Calculated properties

Within revPBE, ordered In₀.₅Ga₀.₅N (P4/mmm) is found to have a bulk modulus of 159 GPa.